Computed values

At the rev-vdW-DF2 level, the band of the bend of CH bonded to two C and O (mixed with the umbrella of CH3 bonded to C; 2 modes per cell) at the reacting site before the step O-AlMe(OiPr)* + H2O → O-Al(OH)(OiPr)* + CH4 (earlier: AlMe2(OiPr) monomer binds at O-H and loses Me as CH4) on amorphous InGaZnO4 with 6.9 OH per nm² (1.2 nm² cell) (remark: not checked against measurements; one small patch, and a learned potential made the glass) shows an integrated IR absorption intensity per cell, polarised along the surface normal of 0.6 km/mol. At the PBEsol level, the band of the skeletal bend at C bonded to three C and Pt (mixed with the skeletal bend at Pt bonded to seven C and two Ru; skeletal bend at CH bonded to two C and Pt; the lower in wavenumber of 2 such; one mode per cell) at the reacting site after the step Pt(MeCp)Me3 → Pt(MeCp)Me2* + Me* on O/Ru(0001) at θ = 1/4 ML, hcp hollow sites, (2×2) (computational cell 1.0 nm² in area) (remark: not checked against measurements; the product may have lower forms) shows an integrated IR absorption intensity per cell, polarised along the surface normal of 0.6 km/mol.